Simulation summary

Si(100)-(2×1), with one OH and one H on each dimer, and every OH on the same side of the row, intact adsorbed HfI4, coverage 0.85 per nm²
functional: r2SCAN on r2SCAN+rVV10 geometries
vacuum-level shift upon adsorption (vs. the adsorbate-free surface): 0.90 eV

gaseous CoI(CO), name: carbonyliodocobalt
functional: B2GP-PLYP-D3(BJ)//ωB97X-D3(BJ)
remark: not checked against measurements; probably a little low, as the bonds to iodine come out too short
vertical electron affinity: 0.92 eV
first VDE of the corresponding monoanion: 1.54 eV

SF4 on an initially clean (010) face of NiSi, orthorhombic Pnma cell, shortest axis b, molecularly adsorbed at 0.89 per nm²
functional: r2SCAN+rVV10
remark: the thin slab distorts; the surface is metastable, as it has a lower form; at best metastable, as a reacted form is lower in r2SCAN+rVV10
adsorbate net charge from Bader analysis: -0.96 e
work function change upon adsorption: 0.63 eV

bare (110) face of tungsten, (cyclopentadienyl)tris(dimethylamido)hafnium adsorbed on a full inhibitor layer of N,N-dimethylaniline (bound by PhNMe2 → C8H10N* + ½ H2; 2.0 per nm²), supercell area of 1.48 nm²
functional: transition-state theory on optB88-vdW//r2SCAN+rVV10
remark: not checked against measurements; with estimated vibrations
activation energy for molecular desorption from the Arrhenius equation at 250 °C: 0.99 eV
lg(k_des/s⁻¹), molecular desorption, T = 150 °C: 7.3
lg(k_des/s⁻¹), molecular desorption, T = 250 °C: 9.6
lg(k_des/s⁻¹), molecular desorption, T = 350 °C: 11.1

a 6-atom Ni cluster on bare AlN(10-10), lowest form found, unreacted with the surface
functional: rev-vdW-DF2
remark: the same calculation in r2SCAN+rVV10 missed its lab check
E_b = [n E_adatom/slab − E_cluster/slab − (n − 1) E_slab]/n: 0.97 eV
binding energy of one atom to the rest of the adsorbed cluster, relative to an isolated adatom (positive if bound): 1.03 eV
formation energy per atom relative to the bulk metal: 1.05 eV
energy cost of dividing into two surface-bound clusters with 4 and 2 atoms: 1.11 eV
energy cost of dividing into two surface-bound clusters with 3 and 3 atoms: 0.93 eV

CH2NH_ads → CHNH_ads + H_ads on silicon-terminated NiSi2(111)
functional: harmonic transition-state theory on RPBE//rev-vdW-DF2
log10 of the forward rate constant in s⁻¹ at 200 °C: 3.7
log10 of the forward rate constant in s⁻¹ at 300 °C: 5.3
log10 of the forward rate constant in s⁻¹ at 400 °C: 6.4
300 °C reverse rate constant per site at unit coverages, log10(k/s⁻¹): 9.0
log10 of the fraction of gas-phase collisions with the surface that lead to reaction at 300 °C: -5.7

Hf(NMe2)4 adsorbed on bare NiAl(110), molecularly adsorbed at 1.08 per nm²
functional: r2SCAN+rVV10
adsorbate net charge from Bader analysis: -0.49 e
work function change upon adsorption: -1.44 eV

amorphous SiO2 containing one OH for every six silicon atoms (simulated as Si36O75H6), reaction Si-OH + NH3 → Si-NH2 + H2O of one molecule with one Si-OH bond, reaction at Si in 4-fold O coordination, cleaving a representative 1.61 Å bond to O that links 1 H and 1 Si at an angle of 125°
functional: r2SCAN+rVV10
remark: not checked against measurements; the glass is a bond-switching model
initial-state energy (molecule next to the bond) referenced to the free gas and the bare glass: -0.18 eV

TiN(100) (clean surface), O atom (bonded to C, and to Ti of the surface) of intact adsorbed HCOOH, coverage = 0.86/nm2
functional: r2SCAN+rVV10
remark: at best metastable, as a reacted form is lower
d(O–C): 1.23 Å
length of the O-Ti bond to the substrate: 2.18 Å
height h above the top non-H atom of the adsorbate-free slab: 2.1 Å

gas-phase reaction Si2Cl6 + NH3 → Si(SiCl3)Cl2(NH2) + HCl
functional: transition-state theory on ωB97M-V//PBE0-D3(BJ)
remark: not checked against measurements; the barrier from the reactants' complex may be much higher
log10 of the pseudo-first-order rate coefficient (s⁻¹) at 200 °C under 100 Pa of the co-reactant: -2.2
log10 of the pseudo-first-order rate coefficient (s⁻¹) at 300 °C under 100 Pa of the co-reactant: -1.4
log10 of the pseudo-first-order rate coefficient (s⁻¹) at 400 °C under 100 Pa of the co-reactant: -0.8

elemental tantalum [Im-3m, cubic], (112)[-1-11] shear at a constant hydrostatic pressure of 4 GPa, other stress components relaxed, stress and strain relative to the hydrostatic state
functional: r2SCAN
true shear stress at a shear strain of 1.4%: 0.83 GPa
true shear stress at a shear strain of 3.5%: 2.12 GPa
true shear stress at a shear strain of 7%: 4.10 GPa
true shear stress at a shear strain of 10.5%: 5.60 GPa
true shear stress at a shear strain of 14%: 6.16 GPa

polar orthorhombic (Pca21) ZrO2 with Ce on 12.5% of the cation sites, with the dopants filling adjacent cation planes in turn, normal to the polar phase's c axis, stress-free, Zr28Ce4O64 cell
functional: r2SCAN+rVV10
a-axis length: 5.305 Å
b-axis lattice constant: 5.118 Å
c-axis lattice constant: 5.138 Å